Calculated properties

When Sn replacing Bi in Aurivillius-phase Bi2O9SrTa2 (Cmc21) (Δμi = 0 for all elements, relative to the elemental phases) is calculated with HSE06 (remark: not checked against measurements), the E_form (EF at midgap) is -0.33 eV, the most stable charge state with the Fermi level at midgap is 1 e, the ΔEf(q = +1) with the Fermi energy at the VBM is -2.22 eV and the ΔEf(q = -1) with the Fermi energy at the VBM is 2.77 eV.

When Br replacing O in B-O5Ta2 (4e site, 2 × Ta at avg. 1.91 Å, all Δμ = 0 vs. the pure elements) is calculated with r2SCAN with HSE06 band edges (remark: not checked against measurements), the E_form (EF at midgap) is 3.37 eV and the most stable charge state with the Fermi level at midgap is 1 e.

We ran r2SCAN+rVV10 with HSE06 band edges on C replacing P in ordered InAs0.25P0.75 (P-43m) (ordered structure, atoms exchanged with the bulk elements) (remark: not checked against measurements) and found that its E_form (EF at midgap) is 3.18 eV and its most stable charge state with the Fermi level at midgap is -1 e.

We ran rev-vdW-DF2 with HSE06 band edges on C on Al's site in CuAu-ordered GaAlAs2 (P-4m2) (an ordered alloy, with the pure elements as reservoirs) (remark: not checked against measurements) and found that its E_form (EF at midgap) is 4.58 eV and its most stable charge state with the Fermi level at midgap is 1 e.

When Mg in an interstitial position in OZn (Δμi = 0 for all elements, relative to the elemental phases) is calculated with r2SCAN with HSE06 band edges (remark: a lower state may be missing; not checked against measurements), the E_form (EF at midgap) is -1.91 eV and the most stable charge state with the Fermi level at midgap is 2 e.

When Ga replacing Al in zinc-blende AlP (F-43m) (Δμi = 0 for all elements, relative to the elemental phases) is calculated with rev-vdW-DF2 with HSE06 band edges (remark: not checked against measurements), the E_form (EF at midgap) is 0.52 eV and the most stable charge state with the Fermi level at midgap is 0.00 e.

We ran r2SCAN with HSE06 band edges on Ni in an interstitial position in orthorhombic N5Ta3 (Δμi = 0 for all elements, relative to the elemental phases) (remark: a lower state may be missing; not checked against measurements) and found that its E_form (EF at midgap) is 0.38 eV and its most stable charge state with the Fermi level at midgap is 1 e.

When interstitial Ni in B4C (Cm) (with the pure elements as reservoirs) is calculated with HSE06 (remark: a lower state may be missing; a hybrid suits this metal reservoir poorly; not checked against measurements), the E_form (EF at midgap) is 2.48 eV, the most stable charge state with the Fermi level at midgap is 0.00 e, the ΔEf(q = +2) with the Fermi energy at the VBM is 1.16 eV, the ΔEf(q = +1) with the Fermi energy at the VBM is 1.27 eV, the ΔEf(q = 0) with the Fermi energy at the VBM is 2.48 eV and the ΔEf(q = -2) with the Fermi energy at the VBM is 9.84 eV.

When Na in an interstitial position in tetragonal BaO3Ti (Δμi = 0 for all elements, relative to the elemental phases) is calculated with rev-vdW-DF2 with HSE06 band edges (remark: the perfect host is probably unstable at 0 K; a lower state may be missing; not checked against measurements), the E_form (EF at midgap) is 1.65 eV and the most stable charge state with the Fermi level at midgap is 1 e.

When Fe replacing C in 4H-CSi (at the 2a Wyckoff position, CN = 4 (Si), d_avg = 1.89 Å, Δμi = 0 for all exchanged species, referenced to the pure elements) is calculated with HSE06 (remark: a hybrid suits this metal reservoir poorly; not checked against measurements), the E_form (EF at midgap) is 5.67 eV, the most stable charge state with the Fermi level at midgap is 1 e, the ΔEf(q = +3) with the Fermi energy at the VBM is 2.61 eV, the ΔEf(q = +2) with the Fermi energy at the VBM is 2.96 eV, the ΔEf(q = +1) with the Fermi energy at the VBM is 4.10 eV and the ΔEf(q = 0) with the Fermi energy at the VBM is 5.99 eV.

We ran HSE06 on H in an interstitial position in zinc-blende AsB (Δμi = 0 for all elements, relative to the elemental phases) (remark: not checked against measurements) and found that its E_form (EF at midgap) is 2.43 eV, its most stable charge state with the Fermi level at midgap is 0.00 e, its ΔEf(q = +1) with the Fermi energy at the VBM is 1.73 eV, its ΔEf(q = 0) with the Fermi energy at the VBM is 2.43 eV and its ΔEf(q = -1) with the Fermi energy at the VBM is 3.40 eV.

We ran HSE06 on B replacing O in ordered Hf0.5Zr0.5O2 (P-1) (chemically ordered alloy, 2i lattice site, neighbour shell of 1 Hf, 2 Zr and 1 O with mean radius 2.20 Å, atoms exchanged with the pure elemental phases) (remark: an unsure finite-size correction; not checked against measurements) and found that its E_form (EF at midgap) is 4.14 eV, its most stable charge state with the Fermi level at midgap is 5 e and its ΔEf(q = +5) with the Fermi energy at the VBM is -9.48 eV.